AM05+U gives rhombohedral CuLaO3 (R-3c) (biaxially strained by -0.5% in the (10-10) plane) a calculated bandgap energy of 0.0 eV.

GGA-PBEsol predicts that LaHfNi (P4/nmm) has a volume of 22 A^3/atom.

r²SCAN+D3(BJ) gives Cu2ZnSiS4 (Pc) (+2% uniaxial strain along [100]) a calculated smallest valence-to-conduction band gap at the same k-point of 2.018 eV. In the lab, unstrained Cu2ZnSiS4 (wurtz-stannite, Pmn21) shows a smallest direct gap of 3.39 eV (single crystal, E perpendicular to c, extrapolated to 0 K, piezoreflectance).

SevenNet-l3i5 (machine-learned potential) predicts that rhombohedral YRbK2I6 (R3) (remark: without LO-TO splitting) has an ω_max(Γ) of 139 cm-1.

r²SCAN+SOC predicts that Ta3W (Pm-3n) has a density of states within about 0.2 eV of the Fermi energy of 1.103 states/eV per atom.

r²SCAN+SOC predicts that tetragonal Ru3Ta2 (I4/mmm) has a density of states within about 0.2 eV of the Fermi energy of 0.629 states/eV per atom.

SevenNet-l3i5 (machine-learned potential) predicts that SrMgZnN2 (I4mm) (remark: without LO-TO splitting) has an ω_max(Γ) of 690 cm-1.

HSE predicts that tetragonal AlBiO2S (P4mm) has a calculated smallest valence-to-conduction band gap at the same k-point of 3.997 eV and a hole effective mass mh* harmonically averaged over directions of 0.547 m_0.

r²SCAN gives tetragonal Zn2ZrAl (P4/mmm) a ΔHf of -0.2 eV per atom.

PET-OMat-S (machine-learned potential) predicts that hexagonal RhRu2 (P-6m2) has a lowest q = 0 optical phonon frequency ν_opt (minus sign if imaginary) of 80.57 cm-1.

GGA-PBEsol gives tetragonal PtTa (P4/nmm) a lowest q = 0 optical phonon frequency ν_opt (minus sign if imaginary) of 114.2 cm-1, an ab-plane electron-phonon resistivity at room temperature of 12.51 uOhm cm, a ρc (phonon-limited, 300 K) of 26.41 uOhm cm, a λep of 0.380 and an electronic mean free path at room temperature of 8.771 nm.

GGA-PBEsol predicts that tetragonal Au2SbCuIn2 (P-4m2) has a density of states within about 0.2 eV of the Fermi energy of 0.322 states/eV per atom.

GGA-PBEsol gives monoclinic AcSr2NaTe2Se2 (P2/m) (remark: doubtful) a static dielectric constant ε0 of 15.

EV93 predicts that rhombohedral LiAg4I5 (R-3m) has a CBM effective mass of 0.36 m_0.

GGA-PBEsol predicts that B2 PdMn (Pm-3m) (biaxially strained by +1.2% in the (001) plane) (remark: not the ground state; doubtful) has a Fermi-surface average of vF of 5.239 10⁵ m/s and a total energy per atom referenced to zero strain of -3.510 meV atom⁻¹.

r²SCAN gives monoclinic ordered IrAsTe0.5Se0.5 (P2_1) a calculated bandgap energy of 1.2 eV.